La$_2$Mg$_3$Sn$_4$ (Cmce)
functional: r2SCAN meta-GGA
interband part of Im ε(ω) at a photon energy of 3 eV: 15
interband part of Im ε(ω) at a photon energy of 5 eV: 6.5

BaAg2GeTe4 (I222)
functional: r2SCAN+rVV10
interband part of Im ε(ω) at a photon energy of 0.5 eV: 1.4
interband part of Im ε(ω) at a photon energy of 0.75 eV: 0.74
interband part of Im ε(ω) at a photon energy of 1 eV: 0.73
interband part of Im ε(ω) at a photon energy of 1.25 eV: 1.1
interband part of Im ε(ω) at a photon energy of 1.5 eV: 1.6
interband part of Im ε(ω) at a photon energy of 2 eV: 3.8

Hf$_2$ZrZn$_6$ (P6/mmm)
functional: r2SCAN meta-GGA
interband part of Im ε(ω) at a photon energy of 3 eV: 10
interband part of Im ε(ω) at a photon energy of 5 eV: 13

Ti$_3$Cu (P4/mmm)
functional: r2SCAN meta-GGA
interband part of Im ε(ω) at a photon energy of 0.5 eV: 74
interband part of Im ε(ω) at a photon energy of 0.75 eV: 51
interband part of Im ε(ω) at a photon energy of 1 eV: 53
interband part of Im ε(ω) at a photon energy of 1.25 eV: 42
interband part of Im ε(ω) at a photon energy of 1.5 eV: 37
interband part of Im ε(ω) at a photon energy of 2 eV: 17

MoCr$_2$B$_4$ (Immm)
functional: r2SCAN meta-GGA
interband part of Im ε(ω) at a photon energy of 3 eV: 16
interband part of Im ε(ω) at a photon energy of 5 eV: 11

half-Heusler GdAuPb
functional: r2SCAN meta-GGA
interband part of Im ε(ω) at a photon energy of 3 eV: 15
interband part of Im ε(ω) at a photon energy of 5 eV: 6.9

RbSrSnSe3 (Cmcm)
functional: r2SCAN+rVV10
interband part of Im ε(ω) at a photon energy of 3 eV: 1.2
interband part of Im ε(ω) at a photon energy of 5 eV: 7.8

Y$_3$AuAl$_2$ (P4/mmm)
functional: r2SCAN meta-GGA
interband part of Im ε(ω) at a photon energy of 0.5 eV: 32
interband part of Im ε(ω) at a photon energy of 0.75 eV: 26
interband part of Im ε(ω) at a photon energy of 1 eV: 28
interband part of Im ε(ω) at a photon energy of 1.25 eV: 29
interband part of Im ε(ω) at a photon energy of 1.5 eV: 29
interband part of Im ε(ω) at a photon energy of 2 eV: 23